| compound | symmetry | case | method | mean distance to the closest neighbouring atom [Å] | average Pd-site bond length (4 nearest neighbors) [Å] |
|---|---|---|---|---|---|
| cubic Pd<sub>2</sub>P (palladium phosphide) | Fm-3m, No. 225 | fixed Cu<sub>2</sub>P cell | r²SCAN | 2.358 | 2.358 |